First-principles data

Sb2O(SO4)(TeO3) (P-1) by G0W0 from r2SCAN, before the exciton => calculated G0W0 band gap without excitonic effects 5.55 eV